Relaxed structures from a DFT study of interstitial Ag at the Te core of the Frank partial of interstitial type in CdTe (F-43m)

They can include metastable forms and reference structures, such as a clean host or a free molecule. Learned potentials proposed many of the starting structures, and made any amorphous part.

Carriers that the clean core traps (312 Cd and 312 Te atoms, charge +1, net moment 1 μB), relaxed in r2SCAN:
624
Lattice="24.1519 -24.6526 0.0031 23.9229 24.6526 -0.1369 0 0 18.5481" pbc="T T T"
Cd 41.634 2.282 -0.095
Te 33.537 3.333 -0.066
Cd 35.84 5.068 -0.059
Te 28.039 7.091 -0.08
Cd 22.584 8.006 -0.065
Cd 30.71 8.114 -0.107
Te 22.672 10.858 -0.085
Cd 25.365 11.789 -0.103
Cd 17.408 12.179 -0.062
Te 17.386 15.011 -0.091
Te 27.921 -15.613 -0.026
Cd 30.611 -14.758 -0.018
Te 14.682 -12.527 0.004
Te 30.627 -11.94 -0.02
Te 22.633 -11.829 -0.028
Cd 17.25 -11.258 -0.014
Cd 33.395 -11.341 -0.016
Cd 25.302 -10.85 -0.028
Te 33.357 -8.484 -0.02
Te 17.358 -8.413 -0.012
Cd 12.053 -8.165 0.013
Te 25.342 -8.01 -0.027
Cd 36.133 -7.951 -0.011
Cd 19.936 -7.167 -0.023
Cd 28.044 -7.106 -0.024
Te 12.224 -5.338 0.039
Cd 6.766 -5.108 0.004
Te 36.083 -5.061 0.026
Te 19.967 -4.306 -0.021
Te 28.109 -4.255 -0.021
Cd 30.845 -3.421 -0.014
Cd 22.641 -3.31 -0.023
Te 6.714 -2.288 -0.011
Te 22.62 -0.452 -0.027
Te 30.869 -0.534 0.011
Cd 17.053 0.309 -0.026
Cd 33.581 0.382 -0.033
Cd 25.339 0.459 -0.018
Te 17.011 3.323 0.031
Te 25.305 3.311 -0.041
Cd 19.739 4.249 -0.023
Cd 28.023 4.236 -0.048
Te 19.86 7.133 -0.048
Te 11.848 8.557 0.037
Cd 14.687 8.772 -0.016
Te 14.628 11.644 -0.031
Cd 11.816 5.797 0.307
Cd 37.739 1.984 1.065
Cd 40.537 -1.397 2.008
Te 8.06 1.555 2.002
Te 43.146 -2.362 2.113
Cd 13.672 -1.03 2.089
Cd 45.482 2.393 2.131
Cd 24.135 23.223 2.144
Te 40.244 -5.816 2.198
Cd 43 -5.172 2.173
Te 16.005 -4.682 2.233
Cd 8.058 -1.243 2.216
Te 40.331 1.385 2.215
Cd 5.358 2.395 2.173
Te 12.855 4.11 2.248
Cd 32.121 4.294 2.248
Te 37.381 4.5 2.236
Cd 39.942 5.763 2.15
Te 32.097 7.191 2.211
Cd 26.658 8.016 2.238
Cd 34.551 8.691 2.156
Te 26.725 10.866 2.216
Te 34.685 11.534 2.18
Cd 21.37 11.854 2.235
Cd 29.39 11.893 2.198
Te 21.412 14.692 2.208
Te 29.456 14.746 2.184
Cd 24.103 15.595 2.195
Cd 16.085 16.015 2.228
Cd 32.041 15.958 2.179
Te 24.108 18.429 2.169
Cd 26.761 19.411 2.171
Te 24.189 -23.26 2.268
Te 21.379 -19.448 2.291
Te 29.194 -19.445 2.27
Cd 24.006 -18.423 2.286
Te 16.003 -16.076 2.309
Te 31.917 -15.745 2.289
Te 23.956 -15.599 2.29
Cd 18.602 -14.907 2.295
Cd 26.614 -14.63 2.287
Te 34.682 -12.347 2.327
Te 18.652 -12.075 2.299
Te 26.633 -11.801 2.293
Cd 13.286 -11.75 2.325
Cd 21.265 -10.93 2.291
Cd 29.333 -10.926 2.296
Te 37.425 -9.045 2.302
Te 21.313 -8.083 2.292
Te 29.37 -8.089 2.296
Cd 15.943 -7.539 2.275
Cd 32.119 -7.35 2.295
Cd 23.982 -7.083 2.294
Te 8.224 -5.864 2.297
Te 32.155 -4.476 2.304
Te 24.033 -4.233 2.29
Cd 18.561 -3.401 2.299
Cd 26.738 -3.315 2.298
Te 2.846 -2.405 2.308
Te 34.926 -0.845 2.338
Te 18.505 -0.515 2.299
Te 26.755 -0.46 2.298
Cd 29.476 0.443 2.326
Cd 21.207 0.468 2.287
Te 21.161 3.329 2.293
Te 29.432 3.305 2.273
Cd 23.897 4.223 2.281
Cd 15.644 4.586 2.276
Cd 7.689 6.099 2.277
Te 23.956 7.075 2.255
Te 15.831 7.507 2.29
Cd 18.586 8.211 2.271
Te 18.639 11.071 2.256
Cd 13.337 12.737 2.29
Te 13.425 -8.912 2.353
Cd 10.799 -4.602 2.352
Cd 34.935 -3.804 2.358
Te 10.871 -1.763 2.433
Cd 10.531 9.48 2.387
Cd 37.115 -0.029 4.017
Te 39.089 -2.071 4.336
Cd 44.408 -1.423 4.442
Cd 25.494 -22.241 4.542
Cd 38.909 -4.865 4.517
Te 3.991 1.44 4.475
Te 44.263 1.384 4.457
Cd 8.955 2.366 4.53
Te 41.372 5.071 4.479
Cd 11.775 5.473 4.459
Te 35.959 7.919 4.473
Cd 30.711 8.116 4.529
Cd 38.49 9.279 4.491
Te 30.76 10.987 4.517
Cd 25.37 11.794 4.534
Cd 33.292 12.33 4.501
Te 25.429 14.639 4.511
Te 17.37 14.988 4.548
Cd 28.091 15.639 4.502
Cd 20.118 15.686 4.525
Te 20.133 18.508 4.492
Te 28.11 18.48 4.48
Cd 22.816 19.403 4.49
Te 22.876 22.235 4.46
Te 25.293 -19.416 4.596
Cd 20.068 -18.526 4.615
Cd 27.931 -18.439 4.59
Te 19.999 -15.716 4.616
Te 27.916 -15.619 4.599
Cd 30.602 -14.76 4.59
Cd 22.63 -14.656 4.611
Te 14.695 -12.536 4.631
Te 30.625 -11.94 4.612
Te 22.632 -11.825 4.614
Cd 33.385 -11.306 4.641
Cd 17.249 -11.236 4.607
Cd 25.301 -10.849 4.613
Te 9.504 -9.482 4.641
Te 33.356 -8.46 4.622
Te 17.341 -8.39 4.592
Te 25.344 -8.009 4.614
Cd 36.137 -7.946 4.625
Cd 19.933 -7.18 4.609
Cd 28.046 -7.106 4.618
Cd 6.799 -5.076 4.594
Te 19.976 -4.319 4.598
Te 28.109 -4.254 4.62
Cd 14.691 -3.93 4.624
Cd 30.846 -3.425 4.622
Cd 22.647 -3.31 4.605
Te 6.837 -2.244 4.562
Cd 4.155 -1.378 4.597
Te 22.63 -0.454 4.598
Cd 17.102 0.405 4.625
Cd 33.579 0.383 4.605
Cd 25.347 0.459 4.613
Cd 41.615 2.281 4.568
Te 25.31 3.311 4.599
Te 33.537 3.334 4.57
Te 16.966 3.362 4.593
Cd 19.722 4.248 4.603
Cd 28.027 4.237 4.59
Cd 35.837 5.075 4.577
Te 8.965 5.171 4.601
Te 19.858 7.132 4.592
Te 28.04 7.092 4.556
Cd 22.584 8.005 4.575
Te 11.832 8.319 4.64
Cd 14.64 8.738 4.594
Te 22.678 10.858 4.552
Te 14.593 11.606 4.609
Cd 17.375 12.152 4.571
Cd 12.027 -8.112 4.67
Te 12.136 -5.277 4.742
Te 36.086 -5.056 4.662
Te 14.579 -1.072 4.679
Te 30.867 -0.536 4.65
Te 11.697 1.764 4.933
Cd 11.537 -1.097 5.059
Cd 37.715 1.997 5.666
Cd 40.528 -1.398 6.652
Te 40.237 -5.818 6.834
Cd 42.991 -5.172 6.812
Te 43.135 -2.362 6.759
Te 7.661 1.402 6.797
Cd 45.544 2.382 6.755
Cd 39.936 5.772 6.79
Te 32.096 7.189 6.848
Cd 34.552 8.684 6.796
Te 34.686 11.525 6.816
Cd 29.389 11.893 6.835
Te 21.413 14.689 6.842
Te 29.45 14.746 6.823
Cd 24.105 15.593 6.828
Cd 32.027 15.973 6.817
Te 24.125 18.429 6.802
Cd 26.781 19.415 6.796
Cd 24.161 23.24 6.758
Te 24.264 -23.241 6.885
Te 21.387 -19.458 6.926
Te 29.196 -19.397 6.921
Cd 24.009 -18.427 6.913
Te 31.9 -15.707 6.922
Te 23.964 -15.602 6.924
Cd 18.595 -14.892 6.929
Cd 26.625 -14.64 6.924
Te 34.685 -12.389 6.937
Te 18.641 -12.06 6.93
Cd 13.291 -11.771 6.947
Te 26.634 -11.809 6.93
Cd 21.259 -10.927 6.932
Cd 29.334 -10.933 6.933
Te 37.42 -9.049 6.938
Te 21.307 -8.08 6.931
Te 29.372 -8.094 6.935
Cd 15.973 -7.604 6.939
Cd 32.119 -7.341 6.943
Cd 23.977 -7.079 6.93
Te 8.168 -5.849 6.944
Te 16.092 -4.753 6.923
Te 32.159 -4.469 6.944
Te 24.024 -4.229 6.93
Cd 18.607 -3.386 6.916
Cd 26.73 -3.313 6.936
Te 2.875 -2.397 6.899
Cd 8.077 -1.408 6.947
Te 18.547 -0.508 6.92
Te 26.748 -0.459 6.938
Cd 21.236 0.473 6.916
Te 40.293 1.381 6.863
Cd 5.054 2.446 6.873
Te 21.154 3.335 6.922
Te 29.432 3.304 6.911
Cd 23.891 4.225 6.913
Cd 32.121 4.293 6.885
Te 37.379 4.501 6.87
Cd 7.707 6.153 6.911
Te 23.96 7.076 6.892
Te 15.804 7.49 6.927
Cd 26.662 8.017 6.874
Cd 18.578 8.206 6.908
Cd 10.533 9.417 6.929
Te 26.725 10.866 6.853
Te 18.631 11.064 6.89
Cd 21.365 11.849 6.868
Cd 13.331 12.736 6.93
Cd 16.08 16.013 6.864
Te 15.998 -16.068 6.95
Te 13.438 -8.936 6.963
Cd 34.94 -3.799 6.996
Te 34.936 -0.838 6.974
Cd 29.471 0.441 6.964
Cd 15.903 4.534 6.986
Cd 10.696 -4.515 7.076
Te 12.974 4.719 7.112
Te 10.755 -1.743 7.584
Te 12.004 2.134 7.642
Cd 37.12 -0.018 8.66
Te 14.541 -0.912 8.815
Cd 9.207 2.523 8.804
Te 39.08 -2.076 8.979
Cd 44.429 -1.425 9.073
Te 44.281 1.384 9.07
Te 41.378 5.071 9.11
Te 35.961 7.915 9.112
Cd 38.485 9.289 9.134
Cd 33.291 12.33 9.133
Cd 28.079 15.627 9.141
Te 20.146 18.52 9.125
Te 28.079 18.465 9.127
Cd 22.829 19.412 9.116
Te 22.902 22.243 9.079
Cd 25.438 -22.228 9.245
Te 25.28 -19.405 9.239
Cd 20.072 -18.522 9.244
Cd 27.918 -18.43 9.242
Te 19.997 -15.713 9.244
Te 27.921 -15.612 9.248
Cd 22.631 -14.661 9.242
Te 22.633 -11.829 9.246
Cd 25.302 -10.85 9.246
Te 25.342 -8.01 9.247
Cd 38.906 -4.871 9.157
Cd 14.671 -3.755 9.153
Te 22.621 -0.452 9.247
Cd 17.056 0.309 9.249
Cd 33.581 0.382 9.24
Te 3.918 1.427 9.225
Cd 41.634 2.281 9.179
Te 25.305 3.312 9.234
Te 33.537 3.333 9.208
Cd 28.023 4.236 9.226
Cd 35.84 5.069 9.215
Te 9.049 5.263 9.219
Te 19.859 7.133 9.226
Te 28.039 7.091 9.194
Cd 22.583 8.006 9.209
Cd 30.71 8.115 9.167
Te 22.673 10.858 9.189
Te 30.76 10.986 9.153
Te 14.628 11.646 9.244
Cd 25.366 11.789 9.171
Cd 17.409 12.18 9.211
Te 25.418 14.632 9.15
Te 17.386 15.012 9.183
Cd 20.135 15.699 9.16
Cd 30.611 -14.758 9.257
Te 14.683 -12.527 9.277
Te 30.627 -11.94 9.254
Cd 17.25 -11.258 9.259
Cd 33.395 -11.341 9.257
Te 9.506 -9.484 9.266
Te 33.357 -8.484 9.254
Te 17.359 -8.413 9.261
Cd 12.051 -8.159 9.287
Cd 36.133 -7.95 9.263
Cd 19.936 -7.167 9.251
Cd 28.043 -7.106 9.25
Te 12.224 -5.332 9.314
Cd 6.767 -5.107 9.277
Te 36.083 -5.061 9.3
Te 19.967 -4.306 9.253
Te 28.109 -4.254 9.252
Cd 30.845 -3.421 9.259
Cd 22.641 -3.309 9.251
Te 6.716 -2.287 9.264
Cd 4.058 -1.392 9.251
Te 30.869 -0.534 9.285
Cd 25.339 0.459 9.256
Te 17.014 3.322 9.308
Cd 19.741 4.249 9.252
Te 11.848 8.561 9.311
Cd 14.687 8.773 9.258
Cd 11.818 5.802 9.579
Cd 37.737 1.985 10.334
Cd 40.537 -1.396 11.28
Te 8.063 1.556 11.278
Cd 42.999 -5.171 11.447
Te 43.145 -2.362 11.387
Cd 13.673 -1.034 11.362
Cd 5.361 2.396 11.447
Cd 45.482 2.393 11.405
Cd 39.941 5.763 11.424
Cd 34.551 8.691 11.43
Te 24.108 18.429 11.443
Cd 26.761 19.411 11.445
Cd 24.135 23.224 11.417
Te 24.189 -23.26 11.543
Te 29.196 -19.444 11.544
Cd 15.944 -7.541 11.549
Te 40.244 -5.816 11.471
Te 16.008 -4.684 11.507
Cd 8.06 -1.242 11.493
Te 40.328 1.385 11.489
Te 29.432 3.305 11.546
Te 12.855 4.115 11.522
Cd 32.121 4.294 11.521
Te 37.381 4.499 11.51
Te 23.956 7.075 11.529
Te 32.097 7.191 11.484
Cd 26.659 8.017 11.512
Cd 18.587 8.213 11.545
Te 26.726 10.866 11.49
Te 18.64 11.072 11.53
Te 34.685 11.534 11.453
Cd 21.371 11.855 11.509
Cd 29.39 11.893 11.472
Te 21.412 14.693 11.482
Te 29.456 14.747 11.457
Cd 24.103 15.595 11.469
Cd 16.085 16.016 11.502
Cd 32.042 15.959 11.453
Te 21.379 -19.448 11.566
Cd 24.006 -18.422 11.561
Te 16.003 -16.077 11.582
Te 31.917 -15.745 11.564
Te 23.956 -15.598 11.564
Cd 18.602 -14.907 11.569
Cd 26.614 -14.63 11.562
Te 34.681 -12.345 11.601
Te 18.652 -12.075 11.573
Te 26.633 -11.801 11.567
Cd 13.286 -11.749 11.598
Cd 21.265 -10.93 11.565
Cd 29.333 -10.925 11.57
Te 37.425 -9.044 11.576
Te 13.425 -8.911 11.624
Te 21.313 -8.083 11.566
Te 29.37 -8.088 11.57
Cd 32.12 -7.349 11.569
Cd 23.982 -7.083 11.568
Te 8.226 -5.863 11.571
Cd 10.8 -4.599 11.628
Te 32.156 -4.475 11.578
Te 24.033 -4.233 11.564
Cd 34.935 -3.803 11.632
Cd 18.562 -3.401 11.573
Cd 26.738 -3.315 11.572
Te 2.845 -2.404 11.582
Te 34.927 -0.843 11.612
Te 18.506 -0.515 11.574
Te 26.755 -0.46 11.572
Cd 29.476 0.443 11.6
Cd 21.208 0.468 11.562
Te 21.161 3.33 11.569
Cd 23.897 4.223 11.555
Cd 15.645 4.588 11.551
Cd 7.691 6.099 11.551
Te 15.832 7.509 11.564
Cd 13.337 12.738 11.564
Te 10.873 -1.761 11.716
Cd 10.531 9.482 11.661
Cd 37.117 -0.031 13.291
Te 39.091 -2.072 13.61
Cd 44.407 -1.423 13.715
Te 3.992 1.441 13.749
Te 44.262 1.384 13.731
Cd 11.774 5.48 13.729
Te 35.959 7.918 13.746
Te 22.875 22.235 13.733
Cd 25.495 -22.241 13.816
Cd 38.909 -4.865 13.791
Te 6.835 -2.246 13.834
Cd 41.614 2.281 13.841
Cd 8.962 2.363 13.806
Te 33.537 3.334 13.844
Te 41.372 5.071 13.753
Te 28.04 7.092 13.83
Cd 22.585 8.005 13.849
Cd 30.711 8.115 13.803
Cd 38.49 9.279 13.764
Te 22.679 10.858 13.826
Te 30.76 10.986 13.791
Cd 25.371 11.794 13.808
Cd 17.375 12.153 13.845
Cd 33.292 12.328 13.774
Te 25.429 14.638 13.785
Te 17.371 14.99 13.822
Cd 28.091 15.638 13.776
Cd 20.118 15.687 13.799
Te 20.133 18.509 13.766
Te 28.109 18.479 13.753
Cd 22.816 19.403 13.763
Te 25.294 -19.416 13.87
Cd 20.068 -18.525 13.889
Cd 27.932 -18.44 13.865
Te 19.999 -15.716 13.89
Te 27.917 -15.62 13.874
Cd 30.602 -14.76 13.864
Cd 22.63 -14.656 13.885
Te 14.694 -12.537 13.903
Te 30.625 -11.94 13.886
Te 22.631 -11.825 13.888
Cd 33.385 -11.305 13.916
Cd 17.249 -11.237 13.881
Cd 25.301 -10.849 13.887
Te 9.504 -9.484 13.915
Te 33.356 -8.459 13.897
Te 17.341 -8.391 13.866
Cd 12.028 -8.117 13.943
Te 25.344 -8.009 13.888
Cd 36.137 -7.946 13.899
Cd 19.933 -7.181 13.883
Cd 28.046 -7.106 13.892
Cd 6.799 -5.078 13.868
Te 36.086 -5.055 13.937
Te 19.977 -4.32 13.873
Te 28.109 -4.254 13.894
Cd 14.692 -3.936 13.898
Cd 30.846 -3.424 13.896
Cd 22.647 -3.31 13.879
Cd 4.153 -1.378 13.871
Te 22.63 -0.454 13.873
Te 30.867 -0.536 13.924
Cd 17.103 0.407 13.899
Cd 33.578 0.383 13.879
Cd 25.347 0.459 13.887
Te 25.31 3.311 13.873
Te 16.965 3.363 13.869
Cd 19.721 4.249 13.878
Cd 28.027 4.237 13.864
Cd 35.837 5.075 13.85
Te 8.966 5.169 13.876
Te 19.859 7.133 13.865
Te 11.833 8.325 13.914
Cd 14.641 8.739 13.868
Te 14.593 11.608 13.883
Te 12.137 -5.282 14.016
Te 14.583 -1.078 13.951
Te 11.704 1.761 14.203
Cd 11.549 -1.099 14.342
Cd 37.715 1.995 14.942
Cd 40.529 -1.398 15.928
Te 43.136 -2.363 16.034
Cd 45.544 2.383 16.029
Cd 24.16 23.239 16.032
Te 40.237 -5.818 16.108
Cd 42.992 -5.173 16.087
Te 7.662 1.396 16.068
Te 40.293 1.381 16.137
Cd 5.058 2.445 16.147
Te 37.378 4.5 16.144
Cd 39.935 5.772 16.064
Te 32.096 7.189 16.122
Cd 26.662 8.017 16.149
Cd 34.552 8.682 16.07
Te 26.725 10.865 16.128
Te 34.685 11.524 16.09
Cd 21.367 11.85 16.142
Cd 29.389 11.891 16.109
Te 21.413 14.69 16.116
Te 29.449 14.744 16.097
Cd 24.105 15.594 16.102
Cd 16.081 16.014 16.138
Cd 32.027 15.97 16.091
Te 24.124 18.429 16.076
Cd 26.781 19.414 16.07
Te 24.264 -23.241 16.158
Te 21.387 -19.458 16.2
Te 29.198 -19.399 16.195
Cd 24.01 -18.427 16.186
Te 15.997 -16.067 16.224
Te 31.901 -15.706 16.195
Te 23.964 -15.602 16.198
Cd 18.594 -14.893 16.203
Cd 26.625 -14.64 16.198
Te 34.686 -12.389 16.211
Te 18.641 -12.06 16.204
Cd 13.291 -11.774 16.221
Te 26.635 -11.809 16.204
Cd 21.258 -10.927 16.206
Cd 29.334 -10.933 16.207
Te 37.421 -9.048 16.212
Te 13.44 -8.939 16.237
Te 21.307 -8.08 16.205
Te 29.373 -8.093 16.209
Cd 15.973 -7.605 16.213
Cd 32.119 -7.34 16.218
Cd 23.977 -7.079 16.204
Te 8.165 -5.853 16.218
Te 16.092 -4.754 16.199
Te 32.16 -4.468 16.218
Te 24.024 -4.229 16.204
Cd 18.607 -3.386 16.191
Cd 26.73 -3.314 16.21
Te 2.873 -2.397 16.172
Cd 8.077 -1.415 16.22
Te 34.938 -0.836 16.248
Te 18.547 -0.508 16.195
Te 26.748 -0.46 16.213
Cd 29.471 0.441 16.238
Cd 21.236 0.474 16.191
Te 21.154 3.335 16.196
Te 29.432 3.303 16.185
Cd 23.89 4.225 16.187
Cd 32.121 4.292 16.16
Cd 7.708 6.155 16.183
Te 23.96 7.076 16.166
Te 15.807 7.494 16.2
Cd 18.581 8.209 16.182
Cd 10.534 9.418 16.206
Te 18.632 11.066 16.164
Cd 13.332 12.737 16.205
Cd 10.694 -4.523 16.349
Cd 34.941 -3.798 16.27
Cd 15.9 4.54 16.259
Te 12.972 4.723 16.384
Te 10.752 -1.752 16.861
Te 12 2.139 16.912
Cd 37.12 -0.018 17.939
Te 14.537 -0.912 18.09
Cd 9.201 2.523 18.074
Te 39.081 -2.076 18.253
Cd 44.43 -1.424 18.348
Te 44.282 1.384 18.344
Cd 38.906 -4.871 18.432
Cd 14.667 -3.756 18.427
Te 41.377 5.072 18.383
Te 35.961 7.914 18.387
Cd 38.485 9.289 18.409
Te 30.76 10.985 18.428
Cd 33.291 12.328 18.408
Te 25.417 14.632 18.424
Cd 28.078 15.626 18.415
Cd 20.135 15.699 18.434
Te 20.146 18.519 18.399
Te 28.078 18.464 18.401
Cd 22.829 19.412 18.391
Te 22.903 22.243 18.353
Cd 25.438 -22.228 18.518
Te 25.28 -19.406 18.513
Cd 20.072 -18.522 18.518
Cd 27.919 -18.431 18.515
Te 19.997 -15.713 18.518
Cd 22.631 -14.661 18.516
Te 9.506 -9.486 18.54
Cd 4.056 -1.392 18.525
Te 3.917 1.427 18.498
Te 9.047 5.262 18.493
